niobium diboride (space group P6/mmm), chromium diffusing by the vacancy mechanism, Nb-site substitutional–vacancy pair, vacancy also on the Nb site
functional: optB86b-vdW on r²SCAN geometries
μ(Cr) at the transition state: 0.9 Bohr magnetons